amorphous InGaZnO4, Zn atom (neighbours O at 1.98, 1.99 and 2.00 Å; H at 1.60 Å; nearest metal Zn at 2.75 Å; 1.6 Å from the defect) at an O vacancy holding one H (charge -1; as H on metal; the missing O was bonded to 1 Ga and 3 Zn; nearest metals Zn at 1.8 Å, Zn at 1.9 Å, Zn at 2.0 Å, Ga at 3.0 Å and In at 3.3 Å); r²SCAN (remark: not checked against measurements; a learned potential made the glass; it may ionize in a larger cell; metals trap two of the electrons, and in HSE06 such forms are almost never as stable as charge +1; without the cell's charged background, about 0.2 eV higher per unit of positive charge; with the core hole its sign may differ); Zn 1s XPS binding energy shift (initial-state approximation) referenced to the mean of all Zn sites in the defect-free film 0.64 eV; change in the atom's initial-state Zn 1s binding energy on introducing the defect 0.45 eV